Relaxed structures from a DFT study of interstitial O near the interface of amorphous Al2O3 on amorphous InGa3Zn2O8

They can include metastable forms and reference structures, such as a clean host or a free molecule. Learned potentials proposed many of the starting structures, and made any amorphous part.

A periodic cell (Al52Ga30In10O159Zn20, charge +2, net moment 2 μB), relaxed in r2SCAN:
271
Lattice="11 0 0 0 11 0 0 0 25.3497" pbc="T T T"
Ga 8.396 3.825 0.167
O 7.885 9.355 0.254
O 0.304 9.877 0.289
In 2.542 3.9 0.442
Zn 7.611 0.331 0.741
Zn 3.611 0.663 0.707
O 5.654 7.159 0.775
Ga 9.608 9.057 0.945
Ga 5.586 5.211 0.98
Ga 3.445 7.306 1.041
O 8.971 5.378 1.11
O 5.809 3.174 1.224
O 3.722 5.438 1.214
In 10.985 6.152 1.237
O 1.524 7.691 1.215
O 9.075 2.695 1.484
Zn 0.018 2.848 1.636
O 0.43 0.965 1.731
O 3.016 2.29 1.697
O 3.325 10.091 1.764
Zn 1.482 9.661 1.904
O 6.309 0.338 2.205
O 9.011 10.515 2.154
O 0.832 4.448 2.312
O 9.878 7.745 2.338
Ga 6.061 2.081 2.643
Zn 8.308 6.344 2.707
O 6.045 5.485 2.838
O 3.942 7.802 2.806
Ga 10.359 0.34 3.098
Zn 8.831 3.527 3.145
O 7.288 7.928 3.19
Ga 5.626 7.263 3.371
Ga 2.83 1.994 3.472
Ga 3.863 9.847 3.494
In 7.295 9.958 3.467
O 0.404 9.795 3.595
Zn 4.744 4.554 3.841
O 4.671 2.543 3.898
O 7.345 2.456 3.923
O 1.009 6.71 3.904
Ga 10.733 8.034 3.971
Ga 1.273 4.813 4.074
O 8.977 5.12 4.111
O 2.884 0.34 4.163
O 10.035 1.774 4.232
Zn 2.845 7.125 4.397
O 5.435 9.745 4.45
O 1.731 2.918 4.584
O 3.135 5.152 4.731
O 8.589 10.613 4.988
O 2.945 8.927 5.088
Zn 1.594 10.351 5.141
Ga 8.338 1.455 5.175
O 5.029 7.213 5.18
Ga 5.496 2.509 5.599
O 6.024 4.287 5.643
O 10.083 7.983 5.665
Zn 10.835 2.815 5.768
O 0.564 4.691 5.83
In 8.094 4.761 5.942
Ga 4.599 8.87 6.041
O 6.669 1.226 6.153
O 8.871 2.766 6.44
Zn 4.918 5.762 6.36
In 2.45 3.895 6.55
Zn 10.801 6.326 6.614
O 7.471 6.799 6.588
In 9.045 9.504 6.729
O 0.543 10.307 6.7
O 4.054 2.501 6.77
O 4.506 10.492 7.046
O 9.331 5.461 7.435
O 6.471 6.541 7.446
O 7.046 9.26 7.396
Ga 6.285 10.892 7.388
O 0.954 2.497 7.463
O 1.392 7.058 7.478
Zn 1.401 0.615 7.794
O 3.792 5.11 7.78
Ga 0.84 8.75 7.751
O 4.233 8.107 7.88
O 8.831 0.293 8.088
In 7.988 2.275 8.398
O 10.095 8.794 8.438
Ga 4.377 1.88 8.462
O 6.088 1.215 8.73
O 6.989 4.154 8.716
Zn 2.934 6.781 8.675
Ga 3.789 9.842 8.73
O 3.058 0.742 8.913
Ga 5.266 4.698 9.04
In 6.14 7.998 9.03
O 1.962 9.508 8.959
Ga 0.276 2.818 9.2
Zn 8.738 5.231 9.225
O 9.53 3.282 9.515
O 0.176 0.946 9.715
Ga 9.513 0.008 9.799
O 4.434 3.196 9.759
O 1.598 3.981 9.791
O 5.363 9.786 9.8
O 4.966 6.275 9.933
O 7.839 7.183 9.921
Ga 9.532 7.925 9.941
O 10.201 6.279 10.285
Zn 1.8 0.066 10.387
Zn 6.246 0.341 10.621
O 8.137 1.062 10.583
O 2.362 6.931 10.699
Ga 2.986 3.314 10.876
O 9.733 9.518 10.968
In 0.831 5.46 11.163
O 2.938 9.875 11.34
O 2.361 1.743 11.56
In 9.093 2.631 11.656
Ga 4.26 6.444 11.698
Zn 7.707 6.335 11.765
O 10.945 3.585 11.943
O 3.462 4.694 12.027
Ga 2.186 8.372 11.955
O 5.238 1.115 12.087
O 8.146 4.501 12.124
O 5.948 7.045 12.303
Zn 3.628 0.21 12.555
O 10.234 1.126 12.823
Ga 9.79 9.121 12.824
Ga 1.018 1.545 12.854
O 8.415 7.878 12.924
O 3.428 7.516 13.049
O 0.574 8.327 12.951
O 0.677 5.653 13.276
Ga 6.139 1.92 13.428
O 1.906 0.059 13.529
Ga 6.649 8.304 13.504
O 7.989 2.17 13.627
O 5.951 3.734 13.674
Al 0.039 4.08 13.658
Al 7.795 4.122 13.827
Zn 4.08 4.202 13.76
O 6.527 10.099 13.765
O 1.256 2.877 14.069
Al 0.712 7.075 14.257
O 9.696 10.051 14.403
Ga 9.409 0.979 14.583
O 9.537 4.082 14.579
O 7.483 5.638 14.779
Al 3.724 7.536 14.871
O 4.191 5.74 15.035
O 5.501 1.402 15.132
O 5.774 7.646 15.083
O 3.369 9.348 15.103
Al 1.996 10.496 15.169
O 2.064 6.826 15.308
O 10.324 7.303 15.279
Al 6.465 10.885 15.314
O 3.277 3.46 15.498
Al 5.871 5.82 15.626
Al 8.774 6.511 15.709
Al 1.448 2.532 15.843
O 8.068 0.394 15.907
O 10.534 1.929 15.878
Al 2.544 5.154 15.886
Al 9.951 9.018 15.884
O 2.299 0.983 16.045
O 8.294 8.24 16.088
O 0.664 9.674 16.055
Al 4.789 2.741 16.165
O 0.848 4.3 16.151
Al 9.868 3.606 16.386
O 5.837 4.158 16.483
O 5.766 9.837 16.524
Al 6.624 8.246 16.73
Al 4.095 9.412 16.735
O 8.152 2.9 16.937
O 9.043 5.221 16.93
O 4.088 7.69 16.978
O 6.732 6.403 17.177
Al 7.37 4.444 17.353
Al 8.047 1.24 17.475
O 2.689 5.338 17.629
O 4.366 1.974 17.655
O 2.926 10.217 17.658
O 1.597 2.534 17.812
Al 1.171 9.636 17.788
Al 2.744 1.048 17.922
Al 2.951 7.014 18.132
O 10.363 3.477 18.233
Al 1.244 4.345 18.222
O 10.263 9.111 18.157
O 6.617 0.648 18.334
O 1.468 7.964 18.252
O 9.433 0.826 18.504
O 6.947 8.566 18.46
O 0.955 0.207 18.625
Al 10.993 1.818 18.583
O 0.2 5.732 18.677
Al 7.331 6.859 18.931
Al 10.812 7.444 18.902
Al 9.531 5.034 18.998
O 7.595 4.786 19.082
Al 5.208 1.589 19.192
O 9.083 6.867 19.152
Al 6.471 10.088 19.37
Al 9.536 10.26 19.371
O 3.473 0.969 19.668
O 3.581 6.837 19.746
O 4.829 9.362 19.671
O 1.98 4.22 19.998
O 6.03 2.926 20.133
O 6.054 6.45 20.093
O 0.532 1.89 20.303
O 8.037 10.091 20.256
Al 1.079 0.147 20.502
Al 6.216 4.712 20.517
O 5.765 0.471 20.616
O 2.239 9.764 20.618
O 9.824 4.63 20.73
Al 3.034 5.477 20.681
O 0.266 7.504 20.707
Al 5.002 7.838 20.654
Al 3.924 10.534 20.678
O 10.551 10.261 20.792
Al 1.454 3.029 21.211
O 4.418 4.622 21.38
Al 6.607 1.811 21.48
Al 0.073 5.704 21.579
Al 1.891 8.251 21.592
O 1.806 6.333 21.705
O 6.332 8.547 21.663
O 3.692 8.142 21.933
Al 7.689 9.54 21.913
O 8.301 2.278 21.955
O 7.24 4.853 22.036
Al 8.853 4.073 22.124
O 2.798 2.421 22.243
O 1.104 0.38 22.302
O 0.648 4.058 22.381
O 4.023 10.907 22.502
Al 10.714 10.165 22.623
Al 4.208 3.41 22.672
O 9.193 9.037 22.731
O 5.697 2.47 22.848
O 9.905 6.055 22.813
O 7.174 0.058 22.873
Al 2.589 0.807 23.057
O 0.925 8.817 23.058
Al 8.505 1.292 23.457
Al 6.662 5.749 23.468
O 5.076 6.336 23.49
Al 4.321 7.873 23.53
Al 9.326 7.467 23.586
Al 5.461 10.771 23.574
O 10.024 0.447 23.882
O 9.363 3.712 23.866
Al 0.126 3.965 24.039
O 7.658 7.096 24.067
O 5.462 9.115 24.201
O 4.106 3.492 24.434
O 2.189 0.52 24.712
O 2.971 7.97 24.663
O 7.582 1.904 24.849
Al 5.757 2.593 24.775
O 6.719 4.539 24.825
Al 1.148 8.368 24.812
O 5.176 0.864 24.921
O 0.606 2.58 25.032
O 0.995 5.159 24.989
O 10.354 7.691 25.016
Al 6.673 8.179 25.11
Al 0.478 0.729 25.219

A periodic cell (Al52Ga30In10O159Zn20), relaxed in r2SCAN:
271
Lattice="11 0 0 0 11 0 0 0 25.3497" pbc="T T T"
Ga 8.401 3.835 0.213
O 7.92 9.355 0.257
O 0.333 9.88 0.291
In 2.572 3.915 0.455
Zn 7.654 0.331 0.703
Zn 3.651 0.646 0.7
O 5.679 7.184 0.745
Ga 9.649 9.039 0.935
Ga 5.615 5.239 0.999
Ga 3.51 7.345 1.038
O 9.002 5.396 1.098
O 5.885 3.176 1.249
O 3.757 5.465 1.19
In 0.022 6.15 1.196
O 1.565 7.691 1.18
O 9.071 2.693 1.535
Zn 0.009 2.857 1.644
O 0.464 0.977 1.745
O 3.087 2.288 1.678
O 3.389 10.056 1.736
Zn 1.544 9.648 1.879
O 6.337 0.314 2.143
O 9.069 10.5 2.156
O 0.891 4.443 2.264
O 9.935 7.721 2.321
Ga 6.084 2.041 2.651
Zn 8.35 6.278 2.744
O 6.09 5.509 2.848
O 4.014 7.806 2.82
Ga 10.426 0.306 3.108
O 7.364 7.908 3.226
Zn 8.825 3.347 3.284
In 7.345 9.963 3.414
Ga 2.887 1.996 3.454
Ga 5.689 7.278 3.451
Ga 3.913 9.801 3.487
O 0.488 9.773 3.577
O 1.169 6.71 3.834
O 4.719 2.537 3.91
Zn 4.862 4.561 3.935
Ga 10.871 7.995 3.908
O 7.334 2.261 4.016
Ga 1.362 4.814 4.018
O 2.946 0.328 4.101
O 8.993 5.012 4.115
O 10.017 1.669 4.294
O 5.506 9.749 4.419
O 1.742 2.893 4.532
Zn 2.96 7.128 4.511
O 3.185 5.112 4.707
O 3.062 8.964 5.126
Zn 1.698 10.356 5.141
O 8.539 10.446 5.077
O 5.002 7.216 5.216
Ga 8.363 1.295 5.331
Ga 5.578 2.47 5.609
O 10.228 7.851 5.591
O 6.093 4.267 5.657
Zn 10.835 2.84 5.75
O 0.616 4.687 5.757
In 8.15 4.841 6.008
Ga 4.784 8.966 6.092
O 7.562 6.923 6.201
O 6.705 1.236 6.339
O 8.911 2.713 6.479
In 2.509 3.917 6.494
Zn 5.137 5.83 6.488
In 8.65 8.838 6.498
O 0.589 10.357 6.637
O 4.078 2.509 6.737
Zn 10.848 6.23 6.661
O 4.543 10.575 7.131
O 6.721 9.155 7.212
O 0.96 2.549 7.446
O 6.769 6.485 7.394
O 9.455 5.295 7.52
O 1.355 7.107 7.466
Zn 1.371 0.662 7.727
O 3.803 5.156 7.746
Ga 0.718 8.797 7.663
Ga 6.393 10.896 7.656
O 4.196 8.105 7.903
O 8.392 0.207 8.217
O 9.915 8.73 8.262
Ga 4.294 1.826 8.42
In 7.888 2.33 8.399
Zn 2.858 6.816 8.663
Ga 3.735 9.835 8.72
O 6.906 4.167 8.812
O 2.959 0.716 8.9
O 5.993 1.301 8.875
O 1.877 9.446 8.94
In 6.073 7.899 8.964
Ga 0.18 2.829 9.138
Ga 5.157 4.654 9.073
Zn 8.628 5.272 9.223
O 0.031 0.922 9.604
O 9.449 3.254 9.562
O 4.257 3.179 9.707
O 5.407 9.791 9.732
Ga 9.341 0.037 9.815
O 1.47 3.98 9.823
O 7.784 7.22 9.932
Ga 9.489 7.946 9.866
O 4.933 6.247 9.957
Zn 1.654 0.001 10.305
O 10.13 6.313 10.305
Zn 6.187 0.348 10.685
O 8.068 1.054 10.747
O 2.314 6.889 10.707
Ga 2.863 3.292 10.878
O 9.725 9.515 10.909
In 0.719 5.442 11.205
O 2.877 9.869 11.28
O 2.251 1.68 11.489
In 9.079 2.661 11.697
Ga 4.208 6.422 11.707
Zn 7.67 6.351 11.763
Ga 2.144 8.36 11.916
O 3.437 4.65 12.026
O 5.162 1.13 12.136
O 10.9 3.609 12.073
O 8.082 4.516 12.13
O 5.899 7.035 12.325
Zn 3.544 0.211 12.502
O 10.19 1.079 12.809
Ga 0.964 1.491 12.832
Ga 9.758 9.13 12.787
O 8.37 7.906 12.906
O 0.532 8.325 12.92
O 3.388 7.533 13.039
O 0.714 5.659 13.302
O 1.87 0.009 13.525
Ga 6.112 1.915 13.457
Ga 6.609 8.311 13.504
O 7.961 2.171 13.657
O 5.926 3.729 13.709
Al 0.123 4.09 13.837
Al 7.773 4.135 13.836
Zn 4.051 4.178 13.761
O 6.496 10.106 13.782
O 1.335 2.791 14.016
Al 0.699 7.098 14.25
O 9.667 10.042 14.385
Ga 9.38 0.974 14.575
O 9.497 4.084 14.578
O 7.453 5.655 14.783
Al 3.704 7.548 14.86
O 4.159 5.746 15.02
O 5.743 7.654 15.092
O 3.366 9.346 15.13
O 5.492 1.407 15.172
Al 1.993 10.493 15.179
O 2.047 6.872 15.316
O 10.297 7.31 15.258
Al 6.443 10.884 15.337
O 3.27 3.467 15.517
Al 5.84 5.83 15.632
Al 8.753 6.518 15.713
O 10.524 1.94 15.848
Al 1.48 2.542 15.804
O 0.803 4.322 15.839
O 8.056 0.387 15.917
Al 2.497 5.176 15.854
Al 9.936 9.021 15.866
O 2.298 0.985 16.05
O 8.28 8.249 16.097
O 0.644 9.684 16.054
Al 4.777 2.751 16.193
Al 9.831 3.605 16.366
O 5.816 4.174 16.502
O 5.746 9.831 16.539
Al 6.611 8.25 16.747
Al 4.081 9.389 16.772
O 8.129 2.904 16.944
O 9.02 5.221 16.921
O 4.08 7.668 17.017
O 6.718 6.413 17.178
Al 7.353 4.455 17.364
Al 8.031 1.243 17.481
O 2.627 5.324 17.6
O 4.355 1.988 17.687
O 2.912 10.227 17.66
O 1.601 2.608 17.766
Al 1.151 9.644 17.797
Al 2.733 1.057 17.927
O 10.381 3.505 18.189
Al 2.92 6.992 18.156
O 1.471 7.979 18.246
O 10.283 9.149 18.191
O 6.604 0.648 18.334
Al 1.273 4.365 18.367
O 9.434 0.86 18.493
O 6.929 8.572 18.474
O 0.967 0.257 18.592
Al 10.993 1.848 18.554
O 0.203 5.758 18.608
Al 7.332 6.869 18.937
Al 9.543 5.085 18.962
Al 10.827 7.47 18.986
O 7.593 4.803 19.085
O 9.074 6.889 19.101
Al 5.207 1.587 19.224
Al 6.464 10.094 19.4
Al 9.549 10.298 19.375
O 4.805 9.377 19.644
O 3.461 0.961 19.689
O 3.551 6.815 19.775
O 6.054 2.931 20.137
O 2.003 4.261 20.07
O 6.052 6.462 20.099
O 8.051 10.12 20.24
O 0.57 1.937 20.261
Al 1.091 0.186 20.49
Al 6.243 4.72 20.535
O 5.792 0.484 20.626
Al 5.001 7.855 20.635
O 2.192 9.758 20.599
O 9.883 4.712 20.678
O 0.274 7.512 20.705
Al 3.872 10.491 20.685
Al 3.05 5.514 20.832
O 10.534 10.38 20.804
Al 1.441 3.043 21.252
O 4.474 4.621 21.405
Al 6.67 1.827 21.484
Al 0.149 5.829 21.548
Al 1.831 8.162 21.542
O 6.349 8.616 21.601
O 8.357 2.349 21.947
O 1.906 6.266 21.934
O 3.698 8.208 21.893
Al 7.719 9.583 21.901
O 7.291 4.887 22.038
Al 8.973 4.21 22.141
O 1.131 0.432 22.29
O 2.81 2.463 22.274
O 0.541 4.001 22.383
O 4.032 10.931 22.493
Al 10.742 10.191 22.608
Al 4.248 3.415 22.687
O 9.21 9.057 22.724
O 9.883 6.016 22.787
O 7.221 0.116 22.851
O 5.736 2.475 22.853
O 0.941 8.846 23.048
Al 2.61 0.832 23.062
O 5.114 6.397 23.44
Al 8.575 1.391 23.451
Al 6.682 5.765 23.464
Al 9.354 7.47 23.55
Al 4.332 7.922 23.489
Al 5.497 10.815 23.535
O 10.059 0.475 23.89
O 9.368 3.701 23.917
O 7.688 7.114 24.048
Al 0.135 3.946 24.056
O 5.51 9.152 24.154
O 4.149 3.502 24.45
O 2.212 0.524 24.713
O 3.021 8.026 24.659
Al 5.794 2.608 24.788
O 6.727 4.566 24.837
Al 1.191 8.382 24.783
O 5.203 0.88 24.904
O 7.614 1.922 24.856
O 1.026 5.152 24.966
O 10.389 7.691 24.982
O 0.626 2.577 25.06
Al 6.697 8.2 25.079
Al 0.505 0.733 25.229

A periodic cell (Al52Ga30In10O159Zn20, net moment 2 μB), relaxed in r2SCAN:
271
Lattice="11 0 0 0 11 0 0 0 25.3497" pbc="T T T"
Ga 8.351 3.868 0.224
O 7.849 9.363 0.232
O 0.277 9.894 0.28
In 2.513 3.892 0.392
Zn 7.505 0.315 0.697
Zn 3.604 0.675 0.684
O 5.635 7.152 0.759
Ga 9.572 9.087 0.917
Ga 5.535 5.204 0.984
Ga 3.413 7.306 1.019
O 8.9 5.446 1.147
O 5.767 3.17 1.217
O 3.673 5.443 1.15
In 10.927 6.181 1.207
O 1.488 7.701 1.202
O 8.987 2.803 1.611
O 2.951 2.295 1.665
Zn 10.931 2.879 1.659
O 3.274 10.113 1.75
O 0.353 0.994 1.757
Zn 1.437 9.673 1.886
O 8.973 10.542 2.14
O 6.26 0.349 2.188
O 0.705 4.499 2.33
O 9.829 7.777 2.309
Ga 6.005 2.088 2.649
O 5.971 5.467 2.835
Zn 8.247 6.349 2.759
O 3.915 7.795 2.778
Ga 10.267 0.399 3.139
O 7.249 7.958 3.146
Zn 8.701 3.595 3.304
Ga 5.599 7.258 3.345
Ga 2.752 2.02 3.442
Ga 3.85 9.865 3.464
In 7.294 9.99 3.457
O 0.341 9.827 3.57
O 4.584 2.528 3.875
Ga 10.649 8.085 3.935
O 7.25 2.432 3.964
Zn 4.725 4.571 3.963
O 0.919 6.766 3.958
Ga 1.193 4.844 4.066
O 2.877 0.372 4.157
O 9.926 1.826 4.298
O 8.644 5.187 4.321
Zn 2.8 7.15 4.373
O 5.431 9.771 4.359
O 1.667 2.956 4.565
O 3.026 5.209 4.66
O 3.036 8.916 5.045
Zn 1.596 10.237 5.028
O 8.587 10.629 5.001
O 5.16 7.17 5.18
Ga 8.209 1.46 5.261
Ga 5.308 2.365 5.609
O 9.967 8.04 5.618
O 5.738 4.172 5.708
Zn 10.717 2.824 5.834
O 0.391 4.716 5.797
Ga 4.805 8.902 5.992
O 6.533 1.143 6.156
In 7.688 4.87 6.162
O 8.703 2.832 6.531
In 2.322 3.988 6.539
Zn 4.705 5.907 6.516
Zn 10.736 6.414 6.514
In 8.816 9.352 6.745
O 0.928 10.574 6.726
O 3.823 2.35 6.79
O 6.686 9.142 6.889
O 4.419 10.536 7.007
Zn 2.292 0.858 7.166
O 1.001 2.459 7.38
O 9.198 5.605 7.435
O 1.161 7.27 7.471
Ga 6.274 10.853 7.55
O 3.402 5.239 7.724
O 6.293 5.852 7.676
Ga 0.917 9.037 7.749
O 4.279 8.03 7.794
O 8.418 0.082 8.06
O 8.457 7.556 8.139
In 8.041 2.202 8.517
Ga 4.411 2.015 8.553
O 10.24 9.298 8.555
Zn 2.733 6.861 8.661
In 6.25 7.778 8.692
Ga 3.907 9.769 8.673
O 6.084 1.334 8.758
O 3.17 0.765 8.965
O 2.16 9.35 9.027
Ga 5.622 4.846 9.142
Ga 0.455 2.605 9.161
O 7.251 4.001 9.311
Zn 8.934 5.006 9.291
O 5.665 9.818 9.427
O 9.734 3.166 9.454
O 4.478 3.439 9.671
Ga 9.607 10.839 9.682
O 0.191 0.862 9.825
O 1.597 3.939 9.796
Ga 9.476 7.971 9.755
O 4.977 6.342 10.009
Zn 1.858 10.971 10.247
O 10.021 6.288 10.295
O 7.665 7.556 10.287
O 8.262 0.996 10.507
Zn 6.36 0.283 10.572
O 2.114 6.927 10.625
Ga 3.05 3.423 10.852
O 9.751 9.441 11.003
In 0.72 5.433 11.123
O 3.032 9.849 11.32
O 2.491 1.806 11.535
In 9.194 2.539 11.64
Zn 7.95 6.296 11.824
Ga 4.499 6.39 11.789
Ga 2.241 8.321 11.878
O 5.362 1.043 12.037
O 0.002 3.553 11.97
O 3.568 4.72 12.063
O 8.299 4.45 12.157
Zn 3.674 0.248 12.467
O 6.153 6.885 12.459
O 10.331 1.099 12.848
Ga 1.111 1.57 12.792
Ga 9.889 9.098 12.829
O 3.553 7.509 12.961
O 0.684 8.351 12.992
O 8.573 7.791 13.051
O 0.608 5.671 13.252
Ga 6.218 1.868 13.4
O 1.999 0.092 13.498
O 8.062 2.109 13.61
O 6.029 3.683 13.641
Ga 6.81 8.246 13.572
Al 0.09 4.067 13.69
Zn 4.151 4.139 13.773
Al 7.869 4.071 13.834
O 6.636 10.044 13.768
O 1.325 2.867 14.06
Al 0.74 7.072 14.26
O 9.752 10.018 14.427
Ga 9.494 0.935 14.592
O 9.585 4.022 14.604
O 7.545 5.595 14.792
Al 3.789 7.512 14.808
O 4.258 5.716 15.009
O 5.56 1.366 15.108
O 5.818 7.622 15.094
O 3.417 9.31 15.083
Al 2.059 10.489 15.126
O 2.14 6.79 15.235
O 10.396 7.286 15.347
Al 6.53 10.85 15.306
O 3.347 3.436 15.495
Al 5.927 5.795 15.622
Al 8.829 6.497 15.72
Al 1.507 2.518 15.834
O 8.121 0.373 15.913
O 10.6 1.902 15.9
Al 2.603 5.138 15.876
Al 10.008 9.002 15.945
O 2.359 0.967 16.032
O 0.738 9.672 16.031
O 0.91 4.289 16.101
O 8.32 8.218 16.081
Al 4.848 2.699 16.162
Al 9.907 3.575 16.395
O 5.886 4.125 16.467
O 5.802 9.815 16.506
Al 6.651 8.221 16.737
Al 4.133 9.377 16.721
O 8.187 2.875 16.945
O 9.071 5.189 16.93
O 4.136 7.665 17.007
O 6.76 6.378 17.176
Al 7.405 4.422 17.358
Al 8.078 1.217 17.477
O 2.738 5.325 17.618
O 2.988 10.21 17.646
O 4.419 1.952 17.659
O 1.657 2.539 17.799
Al 1.234 9.632 17.763
Al 2.791 1.035 17.917
O 10.29 9.121 18.091
O 10.415 3.466 18.215
Al 1.286 4.354 18.231
Al 2.983 6.996 18.156
O 1.512 7.968 18.226
O 6.646 0.624 18.328
O 9.47 0.817 18.492
Al 0.037 1.807 18.549
O 6.955 8.55 18.46
O 1.002 0.205 18.593
O 0.227 5.746 18.567
Al 9.578 5.066 18.95
Al 7.356 6.843 18.93
Al 10.862 7.444 18.943
O 7.614 4.787 19.08
O 9.102 6.876 19.086
Al 5.247 1.565 19.209
Al 9.562 10.242 19.343
Al 6.488 10.075 19.378
O 3.516 0.943 19.669
O 4.842 9.357 19.669
O 3.565 6.823 19.792
O 1.969 4.258 20.031
O 6.068 2.921 20.127
O 6.068 6.453 20.092
O 8.066 10.071 20.233
O 0.569 1.886 20.266
Al 1.088 0.143 20.484
Al 6.247 4.71 20.517
O 5.83 0.471 20.626
O 2.217 9.743 20.596
O 9.881 4.708 20.675
O 0.296 7.5 20.668
Al 5.011 7.836 20.658
Al 3.891 10.482 20.679
Al 3.03 5.489 20.794
O 10.544 10.309 20.775
Al 1.407 3.05 21.216
O 4.463 4.605 21.377
Al 6.667 1.831 21.481
Al 0.145 5.83 21.527
Al 1.838 8.145 21.531
O 6.348 8.574 21.652
O 1.903 6.242 21.923
O 3.691 8.199 21.907
Al 7.706 9.568 21.899
O 8.346 2.339 21.976
O 7.277 4.878 22.033
Al 8.964 4.213 22.14
O 2.776 2.445 22.236
O 1.107 0.382 22.286
O 0.512 3.979 22.387
O 4.019 10.934 22.49
Al 4.218 3.392 22.647
Al 10.726 10.164 22.593
O 9.194 9.05 22.726
O 5.713 2.462 22.843
O 9.882 6.031 22.768
O 7.202 0.086 22.873
Al 2.578 0.825 23.044
O 0.914 8.812 23.041
Al 8.531 1.349 23.465
Al 6.651 5.748 23.456
O 5.078 6.375 23.461
Al 9.32 7.463 23.543
Al 4.288 7.895 23.505
Al 5.471 10.785 23.538
O 10.035 0.472 23.882
O 9.322 3.769 23.941
Al 0.087 3.97 24.056
O 7.658 7.092 24.053
O 5.449 9.129 24.179
O 4.097 3.474 24.411
O 2.164 0.557 24.704
O 2.957 8 24.661
Al 5.759 2.603 24.766
O 6.678 4.546 24.828
Al 1.129 8.377 24.782
O 5.187 0.86 24.911
O 7.589 1.921 24.87
O 0.961 5.168 24.992
O 10.332 7.702 24.988
O 0.563 2.599 25.072
Al 6.649 8.168 25.083
Al 0.449 0.75 25.225
